## Hg2PbP2 in Cmcm
PBEsol results
formation energy per atom: 0.08 eV atom⁻¹

## tetragonal Ba2SbNbO6 in No. 123
PBE results
formation energy per atom: -2.42 eV atom⁻¹

## Hg2AsBr in P3m1
PBEsol results
formation energy per atom: -0.15 eV atom⁻¹

## K2SrSnCl6 in P4/mmm
MACE-MPA-0 (machine-learned potential) results
formation energy per atom: -1.89 eV atom⁻¹